compound & space group & system & theory & remark & magnetic moment per atom [Bohr magnetons per atom] & observed \\
\hline
(1 0 0) tetragonal NiPd3 surface & I4/mmm & slab thickness = 5.7 Å & HSE03 & doubtful: the cells may be in different spin or electronic states, so their differences needn't come from the stated change & 0.53 & - \\
MnRuSe2 & P-4m2 & sheet, 3 layers & r2SCAN+D3(BJ) & doubtful & 0.51 & - \\
tetragonal Fe2PtTa & I-4m2 & - & r2SCAN meta-GGA & - & 1.02 & - \\
tetragonal FeKO4RbTl & I-4 & - & rSCAN & not the ground state & 0.62 & - \\
Fe5Co2Pt2Ni & P4mm & (110) surface, 5.7 Å film & r2SCAN+rVV10 & - & 2.06 & - \\
cubic SnTe8Ti4 & F-43m & - & HSE06 hybrid DFT & - & 0.15 & - \\
RhNi4Cu4 & I4/mmm & (100) surface, 7.6 Å film & r2SCAN+rVV10 & - & 0.42 & - \\
MoCo5 & P-62m & (10-10) surface, 3.8 Å film & HSEsol & - & 1.81 & - \\
(1 1 0) monoclinic Cd2Mn3O8 surface & C2/m & slab thickness = 10.0 Å & r2SCAN meta-GGA & not the ground state & 0.69 & - \\
EuCl2 & Pnma & (010) surface, 8.8 Å film & r2SCAN meta-GGA & - & 2.33 & - \\
(1 0 0) orthorhombic C3FeLa3 surface & Cmcm & slab thickness = 8.6 Å & HSE03 & - & 0.36 & - \\
Ba2CoN2 & - & (001) thin film, approximately 13 Å thick, indexed in the ordered unit cell, with O on the outermost N sites & DFT (PBEsol) & - & 0.40 & - \\
(1 0 0) tetragonal FeGaPt2 surface & I4/mmm & slab thickness = 3.9 Å & HSE06 hybrid DFT & doubtful: the cells may be in different spin or electronic states, so their differences needn't come from the stated change & 0.93 & - \\
(1 1 0) tetragonal Co2NbSc surface & P4/mmm & slab thickness = 4.3 Å & DFT (PBEsol) & - & 0.00 & - \\
Pb2HfRuO6 & I4/m & (100) surface, 11.3 Å film & TM & - & 0.20 & - \\
(0 0 1) monoclinic NaO6Pb2Ru surface & P21/c & slab thickness = 8.1 Å & DFT (PBEsol) & doubtful: the cells may differ in a second way, such as a distortion that only some of them made, so their differences needn't come from the stated change & 0.10 & - \\
(0 1 0) monoclinic AgFe2S3 surface & P21/c & slab thickness = 9.2 Å & HISS & - & 0.94 & - \\
hexagonal Co3GaMg2 & P63/mmc & - & r2SCAN meta-GGA & - & 0.69 & - \\
TiFe2Al & Fm-3m & - & r2SCAN meta-GGA & - & 0.24 & TiFe2Al (phase not stated): saturation moment per atom 0.0275 μB (4.2 K) \\
(0 1 0) monoclinic Mg5O6V surface & C2/m & slab thickness = 9.0 Å & r2SCAN meta-GGA & doubtful & 0.25 & - \\
rhombohedral GeSe3Ti & R-3 & freestanding sheet, number of layers: 1 & rVV10 & - & 0.06 & - \\
(1 1 0) tetragonal Co2Mo2W surface & I4mm & slab thickness = 4.4 Å & r2SCAN meta-GGA & - & 0.29 & - \\
(0 0 1) tetragonal Au2Tm surface & I4/mmm & slab thickness = 4.5 Å & TASK & - & 0.44 & - \\
Al4IrRh & - & (010) thin film, approximately 7 Å thick, indexed in the ordered unit cell, with Ni on the outermost Al sites & r2SCAN meta-GGA & - & 0.26 & - \\